Relaxed structures from a DFT study of Ge on Te's site in Bi3SbTe6 (R-3m)

They can include metastable forms and reference structures, such as a clean host or a free molecule. Learned potentials proposed many of the starting structures, and made any amorphous part.

A periodic cell (Bi18GeSb6Te35, charge -2), relaxed in r2SCAN+rVV10 with forces of up to 0.17 eV/Å left:
60
Lattice="-4.3691 -2.5225 -10.4233 8.7383 5.045 -10.4233 0 -15.1351 0" pbc="T T T"
Te 4.364 -5.067 -20.827
Te 4.351 2.509 -20.819
Sb 4.356 -7.593 -18.759
Bi 4.349 -0.022 -18.795
Te 2.236 -6.326 -17.086
Te 4.368 -10.063 -17.016
Te 4.372 -2.527 -17.033
Te 2.174 1.251 -17.037
Ge 4.38 2.528 -14.503
Te 0.015 -12.69 -14.192
Te 2.256 -8.807 -14.199
Te 6.475 -8.806 -14.18
Te 0 -5.043 -14.201
Te 2.13 -1.209 -14.193
Te 6.609 -1.213 -14.198
Te 4.361 -5.102 -14.147
Bi 2.427 -11.458 -12.704
Bi 4.398 0.262 -12.703
Bi 6.344 3.661 -12.696
Bi 0.026 -7.572 -12.454
Bi -2.145 -11.366 -12.446
Sb 4.373 -7.578 -12.432
Bi -2.197 -3.788 -12.436
Bi 6.566 -3.76 -12.449
Bi 2.193 -3.742 -12.448
Sb 0.035 0.02 -12.431
Te -2.187 -13.888 -10.406
Te 0.008 -10.103 -10.407
Te 4.372 -10.105 -10.403
Te -2.182 -6.312 -10.414
Te 2.167 -6.299 -10.404
Te 6.552 -6.306 -10.412
Te -0.013 -2.523 -10.406
Te 4.364 -2.51 -10.405
Te 2.204 1.272 -10.395
Te 6.545 1.268 -10.407
Bi 0.011 -12.649 -8.396
Bi -2.146 -8.871 -8.418
Bi 2.213 -8.837 -8.397
Bi 6.527 -8.84 -8.369
Bi 4.355 -4.992 -8.42
Bi -2.256 -1.303 -8.391
Bi 2.16 -1.236 -8.39
Bi 6.561 -1.232 -8.396
Sb 4.372 2.523 -8.369
Sb -0.03 -5.046 -8.337
Te -2.23 -11.377 -6.66
Te 2.236 -11.384 -6.665
Te 0.006 -7.517 -6.661
Te 2.141 -3.816 -6.66
Te 4.37 0.06 -6.661
Te 4.366 -7.562 -6.612
Te -2.162 -3.799 -6.593
Te -0.014 -0.01 -6.611
Te 0.005 -10.099 -3.774
Te -0.019 -2.607 -3.755
Te 2.129 -6.293 -3.725
Te 2.226 1.284 -3.716
Bi -0.01 -12.625 -2.013
Sb -0.007 -5.038 -2.008

A periodic cell (Bi18GeSb6Te35), relaxed in r2SCAN+rVV10:
60
Lattice="-4.3691 -2.5225 -10.4233 8.7383 5.045 -10.4233 0 -15.1351 0" pbc="T T T"
Te 4.344 2.489 -20.796
Te 4.363 -5.114 -20.744
Sb 4.366 -7.408 -18.837
Bi 4.369 -0.021 -18.731
Te 2.244 -6.292 -17.089
Te 2.145 -13.883 -17.033
Te 4.386 -2.533 -17.005
Te 4.368 -10.211 -16.857
Ge 4.369 -12.318 -14.957
Te -0.013 -12.689 -14.195
Te 6.496 -8.783 -14.2
Te 2.225 -8.746 -14.19
Te 4.353 -5.105 -14.174
Te -0.033 -5.048 -14.209
Te 2.15 -1.186 -14.13
Te 6.594 -1.225 -14.142
Bi 2.445 -11.4 -12.872
Bi 6.314 -11.424 -12.854
Bi 2.138 -3.807 -12.47
Bi 6.588 -3.849 -12.503
Sb 0.031 -15.108 -12.39
Bi -2.134 -11.387 -12.438
Bi -0.004 -7.574 -12.403
Sb 4.372 -7.558 -12.403
Bi -2.179 -3.752 -12.43
Bi 4.376 -0.154 -12.274
Te 4.367 -2.506 -10.464
Te -2.197 -13.889 -10.389
Te 2.192 -13.831 -10.413
Te 0.017 -10.104 -10.405
Te 4.396 -10.068 -10.442
Te -2.189 -6.306 -10.386
Te 2.184 -6.274 -10.417
Te 6.534 -6.292 -10.427
Te -0.006 -2.511 -10.404
Te 6.573 1.294 -10.396
Bi -0.029 -12.669 -8.364
Sb 4.363 -12.601 -8.419
Bi 2.208 -8.888 -8.427
Bi 6.552 -8.889 -8.372
Bi -2.098 -8.819 -8.422
Sb -0.017 -5.049 -8.35
Bi 2.135 -1.2 -8.378
Bi 4.37 -5.132 -8.275
Bi -2.282 -1.34 -8.349
Bi 6.573 -1.149 -8.343
Te -2.241 -11.365 -6.666
Te 2.234 -11.391 -6.686
Te 0.037 -7.498 -6.671
Te 2.146 -3.806 -6.663
Te 4.354 0.133 -6.664
Te 4.36 -7.609 -6.581
Te -2.159 -3.808 -6.565
Te -0.017 -0.022 -6.598
Te 0.031 -10.142 -3.788
Te 0.018 -2.601 -3.774
Te 2.241 -13.836 -3.702
Te 2.124 -6.292 -3.718
Sb -0.001 -4.989 -2.056
Bi 0.005 -12.641 -1.975

A periodic cell (Bi18GeSb6Te35, charge +2), relaxed in r2SCAN+rVV10:
60
Lattice="-4.3691 -2.5225 -10.4233 8.7383 5.045 -10.4233 0 -15.1351 0" pbc="T T T"
Te 4.37 -5.086 -20.785
Sb 4.355 -7.467 -18.919
Bi 4.365 -0.065 -18.841
Te 2.274 -6.341 -17.09
Te 4.361 -10.141 -16.997
Te 4.388 -2.524 -17.021
Te 2.232 1.271 -17.038
Ge 4.355 2.447 -15.663
Te 2.262 -8.869 -14.155
Te 6.488 -8.855 -14.153
Te 4.358 -5.104 -14.171
Te 0.026 -5.036 -14.237
Te 2.151 -1.183 -14.15
Te 6.555 -1.165 -14.162
Te 0.038 -12.68 -14.14
Bi 4.364 0.282 -12.617
Bi -2.188 -11.361 -12.464
Bi 0.017 -7.564 -12.502
Sb 4.414 -7.599 -12.518
Bi -2.132 -3.81 -12.462
Bi 2.208 -3.742 -12.456
Bi 6.538 -3.748 -12.461
Sb -0.029 -0.018 -12.481
Bi 2.211 -11.402 -12.399
Bi 6.613 3.793 -12.259
Te 0.09 -10.149 -10.472
Te 8.707 -10.106 -10.463
Te -2.195 -13.892 -10.405
Te 4.366 -10.082 -10.371
Te -2.176 -6.348 -10.434
Te 2.158 -6.302 -10.365
Te 6.544 -6.293 -10.424
Te -0.014 -2.532 -10.401
Te 4.368 -2.416 -10.446
Te 6.549 1.229 -10.401
Te 2.175 1.228 -10.348
Sb 0.123 -5.134 -8.528
Sb 4.199 2.413 -8.51
Bi 6.501 -8.782 -8.372
Bi 4.401 -4.987 -8.414
Bi -0.044 -12.62 -8.331
Bi -2.179 -8.811 -8.33
Bi 2.207 -8.839 -8.298
Bi 2.173 -1.33 -8.323
Bi 6.527 -1.264 -8.318
Bi -2.149 -1.243 -8.331
Te -2.272 -11.382 -6.655
Te 2.246 -11.425 -6.653
Te 0.023 -7.481 -6.659
Te 2.115 -3.875 -6.664
Te 4.381 -7.532 -6.601
Te -2.23 -3.788 -6.602
Te -0.01 -0.017 -6.566
Te 4.342 0.068 -6.639
Te -0.008 -10.068 -3.81
Te 2.126 -6.299 -3.754
Te 2.237 1.283 -3.755
Te -0.048 -2.576 -3.726
Bi 0.009 -12.557 -2.056
Sb -0.004 -5.006 -2.088

A periodic cell (Bi18GeSb6Te35, charge +4), relaxed in r2SCAN+rVV10:
60
Lattice="-4.3691 -2.5225 -10.4233 8.7383 5.045 -10.4233 0 -15.1351 0" pbc="T T T"
Sb 4.384 -7.387 -18.998
Bi 4.283 -0.054 -18.74
Te 4.411 -10.087 -17.27
Te 2.271 -6.372 -17.114
Te 2.115 1.193 -17.062
Te 4.337 -2.556 -16.968
Ge 4.363 -10.593 -14.655
Te -0.001 -5.11 -14.284
Te 0.029 -12.701 -14.157
Te 6.461 -8.86 -14.155
Te 4.386 -5.16 -14.201
Te 2.164 -1.272 -14.168
Te 6.575 -1.258 -14.178
Te 2.287 -8.854 -14.143
Bi -2.23 -11.376 -12.543
Bi 2.174 -3.893 -12.536
Bi -2.113 -3.802 -12.535
Bi 6.603 -3.85 -12.544
Sb 0.035 -0.045 -12.489
Bi -0.139 -7.504 -12.35
Bi 2.009 -11.335 -12.281
Sb 4.411 -7.504 -12.336
Bi 4.356 -0.235 -12.294
Bi 6.698 3.805 -12.241
Te -2.167 -13.899 -10.477
Te -0.007 -10.151 -10.452
Te -2.193 -6.332 -10.461
Te 6.545 -6.336 -10.452
Te 4.38 -2.569 -10.473
Te -4.342 -10.104 -10.414
Te 4.363 -10.103 -10.39
Te 2.204 -6.334 -10.439
Te 0.026 -2.595 -10.441
Te 2.172 1.218 -10.402
Te 6.573 1.231 -10.4
Bi 6.441 -8.929 -8.392
Sb -0.004 -5.077 -8.405
Bi -2.002 -1.357 -8.366
Sb 4.348 2.453 -8.421
Bi 0.035 -12.659 -8.305
Bi 2.163 -8.867 -8.319
Bi -2.248 -8.778 -8.269
Bi 4.362 -5.19 -8.272
Bi 2.201 -1.322 -8.348
Bi 6.53 -1.296 -8.322
Te -2.264 -11.413 -6.714
Te -2.113 -3.86 -6.695
Te 2.128 -3.859 -6.657
Te 2.252 -11.425 -6.644
Te 0.009 -7.529 -6.628
Te 0.039 -0.05 -6.577
Te 4.365 0.034 -6.642
Te 4.356 -7.654 -6.543
Te 0.018 -10.159 -3.863
Te 2.114 -6.276 -3.78
Te -0.033 -2.593 -3.758
Te 2.264 1.289 -3.763
Sb -0.019 -5.018 -2.137
Bi 0.138 -12.543 -1.934
Te -0.012 -0.061 -0.036

A periodic cell (Bi18GeSb6Te35, charge -1, atomic moments summing to 0.6 μB), relaxed in r2SCAN+rVV10 with forces of up to 0.14 eV/Å left:
60
Lattice="-4.3691 -2.5225 -10.4233 8.7383 5.045 -10.4233 0 -15.1351 0" pbc="T T T"
Te 4.37 -5.069 -20.832
Bi 4.349 -0.024 -18.792
Sb 4.361 -7.578 -18.742
Te 2.234 -6.315 -17.086
Te 4.363 -10.072 -17.013
Te 4.374 -2.537 -17.037
Te 2.192 1.261 -17.022
Ge 4.35 2.503 -14.43
Te 0.002 -12.684 -14.204
Te 2.236 -8.786 -14.208
Te 6.48 -8.802 -14.181
Te -0.017 -5.037 -14.205
Te 2.128 -1.228 -14.202
Te 6.614 -1.239 -14.208
Te 4.357 -5.121 -14.146
Bi 2.351 -11.423 -12.73
Bi 4.393 0.175 -12.723
Bi 6.36 3.672 -12.733
Bi 0.001 -7.571 -12.452
Bi -2.168 -11.359 -12.441
Sb 4.366 -7.579 -12.408
Bi -2.194 -3.785 -12.429
Bi 2.184 -3.769 -12.442
Bi 6.556 -3.781 -12.449
Sb 0.04 0.021 -12.415
Te -2.182 -13.89 -10.413
Te 0.011 -10.105 -10.424
Te 4.373 -10.1 -10.404
Te -2.189 -6.321 -10.417
Te 2.155 -6.292 -10.399
Te 6.539 -6.302 -10.411
Te -0.015 -2.513 -10.41
Te 4.362 -2.506 -10.421
Te 2.226 1.283 -10.386
Te 6.552 1.269 -10.413
Te 8.707 5.027 -10.391
Bi -2.266 -16.441 -8.382
Bi 0.017 -12.657 -8.408
Bi -2.145 -8.865 -8.406
Bi 2.228 -8.848 -8.404
Bi 6.518 -8.836 -8.365
Bi 4.358 -4.991 -8.408
Bi 2.152 -1.226 -8.399
Bi 6.56 -1.214 -8.406
Sb 4.386 2.527 -8.368
Sb -0.017 -5.049 -8.314
Te -2.223 -11.388 -6.657
Te 2.244 -11.393 -6.675
Te 0.01 -7.522 -6.657
Te 2.129 -3.802 -6.653
Te 4.369 0.068 -6.671
Te -0.016 -15.142 -6.62
Te 4.355 -7.553 -6.612
Te -2.182 -3.791 -6.587
Te 0.003 -10.115 -3.779
Te -0.013 -2.591 -3.763
Te 2.248 -13.835 -3.697
Te 2.114 -6.283 -3.729
Bi -0.005 -12.621 -2.006
Sb -0.012 -5.04 -1.989

A periodic cell (Bi18GeSb6Te35, charge +1, atomic moments summing to 0.6 μB), relaxed in r2SCAN+rVV10 with forces of up to 0.11 eV/Å left:
60
Lattice="-4.3691 -2.5225 -10.4233 8.7383 5.045 -10.4233 0 -15.1351 0" pbc="T T T"
Te 4.37 -5.088 -20.814
Sb 4.355 -7.555 -18.841
Bi 4.343 -0.076 -18.793
Te 2.261 -6.338 -17.1
Te 4.353 -10.09 -16.991
Te 4.402 -2.557 -17.049
Te 2.245 1.27 -16.926
Ge 4.254 2.338 -15.344
Te 0.031 -12.667 -14.165
Te 2.245 -8.806 -14.182
Te 4.355 -5.101 -14.152
Te 0.024 -5.038 -14.222
Te 2.129 -1.246 -14.2
Te 6.606 -1.228 -14.204
Te 6.483 -8.825 -14.142
Bi 4.392 0.27 -12.883
Bi 2.347 -11.4 -12.636
Sb -0.007 -15.137 -12.485
Bi -0.004 -7.561 -12.466
Sb 4.394 -7.573 -12.488
Bi -2.136 -3.809 -12.472
Bi -2.158 -11.345 -12.43
Bi 6.556 -3.773 -12.422
Bi 2.204 -3.745 -12.418
Bi 6.661 -11.278 -12.22
Te 0.095 -10.133 -10.463
Te -2.181 -13.904 -10.424
Te 4.352 -10.09 -10.39
Te 8.721 -10.087 -10.443
Te -2.202 -6.32 -10.425
Te 2.126 -6.294 -10.353
Te 6.542 -6.321 -10.411
Te -0.038 -2.518 -10.408
Te 4.37 -2.454 -10.432
Te 6.525 1.246 -10.418
Te 2.215 1.259 -10.39
Sb 0.047 -5.099 -8.454
Sb 4.201 2.41 -8.531
Bi -0.012 -12.622 -8.391
Bi -2.139 -8.871 -8.414
Bi 4.378 -4.967 -8.443
Bi 2.162 -1.308 -8.38
Bi 6.554 -1.269 -8.355
Bi 2.198 -8.833 -8.323
Bi 6.501 -8.793 -8.302
Bi -2.167 -16.377 -8.249
Te -2.256 -11.398 -6.674
Te 2.236 -11.422 -6.671
Te 0.01 -7.494 -6.673
Te 2.106 -3.844 -6.678
Te 4.339 0.054 -6.682
Te 4.359 -7.524 -6.6
Te 0.007 0.002 -6.566
Te -2.261 -3.779 -6.546
Te 0.01 -10.053 -3.797
Te 2.251 1.298 -3.758
Te 2.12 -6.286 -3.743
Te -0.053 -2.577 -3.716
Bi 0.02 -12.539 -2.057
Sb -0.007 -5.028 -2.049

A periodic cell (Bi18GeSb6Te35, charge +3, atomic moments summing to 0.6 μB), relaxed in r2SCAN+rVV10:
60
Lattice="-4.3691 -2.5225 -10.4233 8.7383 5.045 -10.4233 0 -15.1351 0" pbc="T T T"
Sb 4.384 -7.408 -18.985
Bi 4.292 -0.057 -18.737
Te 4.417 -10.068 -17.318
Te 2.275 -6.384 -17.113
Te 2.125 1.198 -17.061
Te 4.343 -2.562 -16.968
Ge 4.36 -10.61 -14.665
Te 0 -5.106 -14.264
Te 0.043 -12.703 -14.162
Te 4.398 -5.171 -14.199
Te 2.179 -1.27 -14.188
Te 6.568 -1.241 -14.174
Te 2.283 -8.877 -14.118
Te 6.458 -8.878 -14.132
Bi -2.208 -11.365 -12.53
Bi 2.195 -3.871 -12.532
Bi -2.135 -3.803 -12.522
Bi 6.595 -3.83 -12.529
Sb 0.038 -0.053 -12.507
Bi 2.078 -11.392 -12.29
Bi -0.12 -7.516 -12.347
Sb 4.404 -7.518 -12.329
Bi 4.36 -0.124 -12.349
Bi 6.606 3.748 -12.275
Te -2.154 -13.902 -10.49
Te -2.189 -6.336 -10.455
Te 0.044 -2.597 -10.452
Te 4.379 -2.521 -10.486
Te -0.005 -10.152 -10.417
Te -4.35 -10.094 -10.424
Te 4.352 -10.111 -10.38
Te 2.202 -6.334 -10.427
Te 6.548 -6.328 -10.446
Te 2.163 1.205 -10.38
Te 6.572 1.215 -10.388
Te 8.722 4.978 -10.441
Bi 6.458 -8.921 -8.411
Sb -0.01 -5.072 -8.39
Bi -2.041 -1.362 -8.431
Sb 4.344 2.452 -8.404
Bi 0.03 -12.655 -8.292
Bi 2.161 -8.854 -8.318
Bi -2.221 -8.806 -8.306
Bi 4.357 -5.149 -8.305
Bi 2.187 -1.326 -8.346
Bi 6.538 -1.299 -8.317
Te -2.268 -11.417 -6.693
Te -2.119 -3.847 -6.695
Te 2.255 -11.422 -6.629
Te 4.367 -7.627 -6.567
Te 0 -7.524 -6.623
Te 2.127 -3.86 -6.65
Te 0.014 -0.06 -6.585
Te 4.36 0.031 -6.634
Te 0.025 -10.15 -3.839
Te 2.122 -6.273 -3.773
Te -0.041 -2.596 -3.753
Te 2.252 1.281 -3.769
Sb -0.021 -5.025 -2.124
Bi 0.131 -12.559 -1.928

A periodic cell (Bi18GeSb6Te35, charge -2), relaxed in r2SCAN+rVV10:
60
Lattice="-4.3691 -2.5225 -10.4233 8.7383 5.045 -10.4233 0 -15.1351 0" pbc="T T T"
Bi 4.371 0.149 -18.998
Sb 4.353 -7.575 -18.8
Te 4.375 -10.059 -17.141
Te 2.234 -6.334 -17.072
Te 4.367 -2.473 -17.078
Te 2.177 1.253 -17.15
Te -0.012 -12.692 -14.195
Te 2.25 -8.811 -14.211
Te 4.376 -5.101 -14.207
Te -0.041 -5.019 -14.197
Te 2.11 -1.233 -14.195
Te 6.601 -1.216 -14.212
Te 4.418 2.549 -14.189
Te 6.527 -8.815 -14.135
Sb -0.013 -15.139 -12.472
Bi -2.201 -11.365 -12.493
Bi 2.221 -11.365 -12.487
Sb 4.384 -7.56 -12.484
Bi 0.016 -7.536 -12.499
Bi 2.164 -3.792 -12.492
Bi 6.59 -3.784 -12.496
Bi 4.374 0.036 -12.49
Bi -2.318 -3.709 -12.264
Bi 6.694 3.865 -12.28
Te -2.174 -13.849 -10.419
Te -4.367 -10.093 -10.424
Te 0.001 -10.09 -10.426
Te 4.347 -10.085 -10.431
Ge 8.735 -10.09 -10.423
Te -2.164 -6.341 -10.426
Te 2.185 -6.307 -10.425
Te 6.537 -6.274 -10.424
Te 0.027 -2.528 -10.42
Te 4.372 -2.525 -10.424
Te 6.549 1.235 -10.437
Te 2.187 1.26 -10.423
Bi 6.679 -8.898 -8.563
Bi -2.332 -1.346 -8.575
Bi -0.003 -12.651 -8.36
Bi -2.219 -8.83 -8.352
Bi 2.202 -8.822 -8.364
Sb -0.015 -5.057 -8.378
Bi 4.351 -5.071 -8.355
Bi 2.151 -1.247 -8.357
Bi 6.572 -1.249 -8.363
Sb 4.377 2.524 -8.384
Te 2.262 -11.382 -6.659
Te 4.412 -7.594 -6.654
Te -2.155 -3.797 -6.72
Te -0.046 -0.028 -6.661
Te 4.387 0.079 -6.657
Te -2.23 -11.398 -6.643
Te -0.001 -7.514 -6.646
Te 2.121 -3.804 -6.642
Te 0.005 -10.143 -3.773
Te 2.14 -6.278 -3.787
Te -0.001 -2.552 -3.709
Te 2.195 1.266 -3.696
Sb 0.013 -5.033 -2.064
Bi -0.002 -12.761 -1.847

A periodic cell (Bi18GeSb6Te35), relaxed in r2SCAN+rVV10:
60
Lattice="-4.3691 -2.5225 -10.4233 8.7383 5.045 -10.4233 0 -15.1351 0" pbc="T T T"
Bi 4.454 0.189 -19.08
Sb 4.35 -7.516 -18.79
Te 2.194 1.218 -17.169
Te 2.224 -6.306 -17.122
Te 4.323 -2.458 -17.098
Te 4.283 -9.901 -16.922
Te 0.073 -5.142 -14.39
Te 4.383 -12.585 -14.195
Te 4.324 -5.085 -14.158
Te 6.575 -1.276 -14.188
Te 2.08 -1.221 -14.167
Te 0.036 -12.696 -14.141
Te 2.264 -8.82 -14.111
Te 6.528 -8.763 -14.112
Bi -2.287 -3.911 -12.717
Bi 6.593 3.752 -12.572
Bi -2.215 -11.41 -12.478
Bi 0.02 -7.57 -12.504
Bi 2.132 -3.819 -12.539
Bi 6.598 -3.819 -12.469
Sb -0.042 -15.137 -12.428
Bi 2.196 -11.34 -12.361
Sb 4.399 -7.551 -12.39
Bi 4.366 -0.005 -12.442
Te -2.175 -6.345 -10.473
Te 6.571 1.263 -10.475
Te -2.166 -13.843 -10.356
Te -0.003 -10.089 -10.406
Te 4.459 -10.085 -10.408
Te 2.156 -6.288 -10.435
Te 6.588 -6.307 -10.402
Ge -3.601 -2.511 -10.433
Te -0.537 -2.537 -10.398
Te 4.283 -2.521 -10.441
Te 2.167 1.245 -10.394
Sb 4.376 -12.593 -8.454
Bi 2.167 -8.827 -8.427
Sb -0.068 -5.06 -8.393
Bi 4.363 -5.044 -8.442
Bi 6.562 -1.23 -8.413
Bi 0.015 -12.602 -8.301
Bi -2.243 -8.775 -8.343
Bi 6.592 -8.784 -8.289
Bi 2.113 -1.242 -8.315
Bi -2.3 -16.285 -8.129
Te 2.307 -11.333 -6.683
Te 4.406 -7.577 -6.65
Te 2.125 -3.835 -6.694
Te 4.331 0.043 -6.706
Te -2.244 -11.339 -6.637
Te 0.013 -7.525 -6.644
Te -2.173 -3.849 -6.646
Te 0.087 -15.042 -6.453
Te -0.103 -2.689 -3.938
Te 2.232 -13.833 -3.788
Te -0.006 -10.141 -3.778
Te 2.145 -6.33 -3.77
Sb -0.003 -5.1 -2.085
Bi 0.118 -12.793 -1.81
Te 0.002 -7.56 -0.017

A periodic cell (Bi18GeSb6Te35, atomic moments summing to 1.1 μB), relaxed in r2SCAN+rVV10:
60
Lattice="-4.3691 -2.5225 -10.4233 8.7383 5.045 -10.4233 0 -15.1351 0" pbc="T T T"
Bi 4.385 0.128 -18.899
Sb 4.353 -7.567 -18.812
Te 4.361 -10.012 -17.074
Te 2.23 -6.308 -17.086
Te 4.368 -2.449 -17.067
Te 2.165 1.251 -17.109
Te -0.006 -12.684 -14.177
Te 2.236 -8.789 -14.179
Te 6.49 -8.789 -14.196
Te 4.351 -5.082 -14.186
Te -0.055 -5.015 -14.201
Te 2.124 -1.225 -14.174
Te 6.615 -1.233 -14.179
Te 4.39 2.532 -14.223
Bi -2.197 -11.382 -12.46
Bi 2.213 -11.353 -12.471
Sb 4.379 -7.55 -12.463
Bi 0.004 -7.537 -12.471
Bi 2.157 -3.776 -12.463
Bi 6.584 -3.797 -12.48
Sb -0.003 -0.001 -12.453
Bi 4.385 0.022 -12.461
Bi -2.291 -3.735 -12.387
Bi 6.63 3.826 -12.448
Te -2.201 -13.894 -10.407
Te 0.002 -10.096 -10.421
Te 4.393 -10.085 -10.438
Te -2.181 -6.31 -10.424
Te 2.185 -6.304 -10.423
Te 6.551 -6.301 -10.425
Te -0.024 -2.527 -10.41
Te 4.367 -2.515 -10.421
Te 2.183 1.26 -10.424
Te 6.572 1.282 -10.435
Bi 6.671 -8.883 -8.484
Bi -0.014 -12.634 -8.374
Bi -2.213 -8.813 -8.372
Bi 2.217 -8.832 -8.377
Sb -0.008 -5.061 -8.388
Bi 4.372 -5.076 -8.371
Bi -2.255 -1.302 -8.387
Bi 2.161 -1.264 -8.377
Bi 6.568 -1.229 -8.374
Sb 4.379 2.528 -8.402
Te -2.246 -11.376 -6.666
Te 2.249 -11.383 -6.672
Te 0.018 -7.528 -6.663
Te 2.133 -3.827 -6.669
Te 4.375 0.075 -6.669
Te 4.428 -7.598 -6.648
Te -2.118 -3.824 -6.645
Te -0.019 -0.012 -6.616
Te 0 -10.161 -3.776
Te 2.143 -6.307 -3.755
Te 0 -2.601 -3.779
Te 2.203 1.273 -3.747
Sb 0.023 -5.048 -2.039
Bi -0.01 -12.739 -1.947
Te -0.001 -7.565 0
Ge 0.001 -0.001 0

A periodic cell (Bi18GeSb6Te35, charge +2), relaxed in r2SCAN+rVV10:
60
Lattice="-4.3691 -2.5225 -10.4233 8.7383 5.045 -10.4233 0 -15.1351 0" pbc="T T T"
Sb 4.33 -7.57 -18.842
Bi 4.335 -0.043 -18.68
Te 2.068 -13.936 -17.051
Te 2.238 -6.339 -17.134
Te 4.322 -2.539 -17.075
Te 4.175 -9.933 -16.906
Te 6.428 -8.793 -14.262
Te 0.004 -5.122 -14.342
Te 0.016 -12.665 -14.188
Te 4.359 -12.613 -14.237
Te 4.307 -5.112 -14.165
Te 2.148 -1.217 -14.187
Te 2.178 -8.797 -14.1
Te 6.586 -1.278 -14.097
Bi -2.164 -3.734 -12.714
Bi 6.502 -11.377 -12.621
Bi 2.131 -3.809 -12.554
Sb 0.045 -15.106 -12.526
Bi -2.236 -11.383 -12.55
Bi 2.18 -11.335 -12.397
Bi -0.048 -7.565 -12.427
Sb 4.356 -7.579 -12.423
Bi 6.53 -3.825 -12.421
Bi 4.381 -0.006 -12.4
Te -2.271 -14.107 -10.412
Te -0.059 -10.146 -10.439
Te 4.406 -10.097 -10.426
Te 6.597 -6.387 -10.449
Te 2.146 -6.289 -10.447
Te -2.227 -6.224 -10.442
Te -0.226 -2.487 -10.402
Te 4.296 -2.539 -10.439
Ge -2.902 -1.693 -10.4
Te 2.166 1.25 -10.39
Te 6.57 1.302 -10.425
Sb 4.3 -12.648 -8.463
Bi -2.207 -8.803 -8.453
Bi 2.133 -8.843 -8.474
Bi 4.376 -5.074 -8.453
Bi 6.518 -1.297 -8.47
Sb -0.018 -5.083 -8.418
Bi -0.018 -12.662 -8.293
Bi 6.492 -8.837 -8.261
Bi 2.137 -1.254 -8.288
Bi -2.25 -1.304 -7.662
Te -2.269 -11.34 -6.707
Te 2.206 -11.344 -6.717
Te 4.327 -7.604 -6.655
Te -0.001 -7.516 -6.708
Te 2.155 -3.863 -6.697
Te 4.388 0.019 -6.716
Te -2.14 -4.034 -6.476
Te 0.246 0.138 -6.344
Te 2.336 1.35 -3.961
Te -0.067 -10.062 -3.915
Te -0.027 -2.646 -3.829
Te 2.096 -6.329 -3.741
Bi 0.041 -12.619 -2.289
Sb -0.014 -5.049 -1.989
Te -0.004 -7.61 -0.024

A periodic cell (Bi18GeSb6Te35, charge +4), relaxed in r2SCAN+rVV10:
60
Lattice="-4.3691 -2.5225 -10.4233 8.7383 5.045 -10.4233 0 -15.1351 0" pbc="T T T"
Sb 4.41 -7.6 -18.797
Bi 4.38 -0.087 -18.695
Te 2.269 -6.349 -17.098
Te 4.39 -2.522 -17.056
Te 4.443 -9.972 -16.94
Te 2.123 1.135 -16.948
Te 4.385 2.425 -14.315
Te 0.062 -12.671 -14.164
Te 2.175 -8.767 -14.195
Te 4.315 -5.079 -14.186
Te -0.007 -5.028 -14.235
Te 2.186 -1.258 -14.158
Te 6.644 -1.305 -14.152
Te 6.476 -8.785 -13.903
Bi 6.605 3.442 -12.673
Bi -2.115 -3.79 -12.603
Bi 2.243 -11.352 -12.524
Sb 4.146 -7.463 -12.461
Bi 6.608 -3.837 -12.506
Bi -2.101 -11.314 -12.433
Bi -0.038 -7.551 -12.425
Bi 2.185 -3.763 -12.422
Bi 4.424 -0.079 -12.43
Sb 0.142 0.011 -12.423
Ge 6.995 -9.058 -11.132
Te -2.156 -13.902 -10.439
Te 0.07 -10.093 -10.426
Te 4.475 -10.05 -10.42
Te 6.548 -6.424 -10.41
Te -2.2 -6.271 -10.428
Te 2.141 -6.284 -10.394
Te 4.401 -2.572 -10.419
Te -0.06 -2.525 -10.433
Te 6.599 1.239 -10.419
Te 2.236 1.268 -10.441
Bi 0.046 -12.606 -8.378
Bi -2.16 -8.847 -8.442
Bi 2.188 -8.802 -8.351
Sb -0.033 -5.037 -8.41
Bi 2.183 -1.297 -8.437
Bi 6.571 -1.328 -8.403
Sb 4.4 2.454 -8.366
Bi 4.351 -5.087 -8.343
Bi -2.127 -1.257 -8.246
Bi 6.52 -8.834 -7.949
Te -2.22 -11.386 -6.696
Te 2.266 -11.4 -6.679
Te 0.004 -7.51 -6.688
Te 2.143 -3.825 -6.7
Te 4.375 0.015 -6.701
Te -2.098 -3.841 -6.609
Te -0.006 -0.015 -6.597
Te 4.315 -7.559 -6.46
Te 0.11 -10.003 -3.905
Te 0.065 -2.735 -3.886
Te 2.422 1.308 -3.883
Te 2.138 -6.287 -3.731
Bi 0.385 -12.425 -2.237
Sb 0.032 -5.117 -1.987
Te 0.016 -7.611 -0.018
